{"compound": "P substituting for Al at the Σ5 (310)[001] symmetric tilt grain boundary in θ-CuAl2", "system": "most compressed Al substitutional site, solute coverage 1/0.91 nm⁻²", "method": "r²SCAN", "remark": "not checked against measurements", "energy of the segregated solute minus that of the solute on a substitutional site in bulk CuAl2 [eV]": -0.03}